Simulation summary

## CaBaTi2O6 (space group P4/mmm)
revPBE results
computed smallest direct gap: 1.983 eV

## ordered Cs0.5K0.5YCdN2 (space group I-42m)
DFT (PBEsol) results
computed smallest direct gap: 1.112 eV

## KLaO2 (space group P63/mmc), at 1.5 GPa
DFT (PBE) results
computed smallest direct gap: 1.432 eV

## ZrGeO4 (zirconium germanate) (space group Cmmm)
HSE06@PBE results
computed smallest direct gap: 3.334 eV

## ordered AlSe0.5S0.5 (space group R3m)
HSE06@PBE results
computed smallest direct gap: 3.241 eV

## In4SeS3 (space group P3m1)
GW (G0W0@PBE) results
computed smallest direct gap: 1.293 eV

## GaB2As3 (space group P3m1)
r2SCAN meta-GGA results
remark: doubtful: the gap is so narrow that the bands may be crossed or inverted
computed smallest direct gap: 0.100 eV

## β-PtO2 (space group Pnnm), +2.4% biaxial strain in the (001) plane, other dimensions held
HSE06@PBE results
computed smallest direct gap: 1.605 eV